First-principles data

N/RuAl(110) with 8.0 N atoms nm⁻² adsorbed on the originally clean surface, 1.00 nm² supercell
functional: r2SCAN+rVV10
remark: from a provisional projection; r2SCAN+rVV10's magnetism here may be an artefact; this coverage is unstable against its neighbours, or a lower structure was missed
mean N-Ru ICOHP (added N bonded to 1 Al and 2 Ru): -5.29 eV
mean N-Ru bond order ICOBI (added N bonded to 1 Al and 2 Ru): 0.82
mean N-Al ICOHP (added N bonded to 1 Al and 2 Ru): -6.43 eV
mean N-Al bond order ICOBI (added N bonded to 1 Al and 2 Ru): 0.68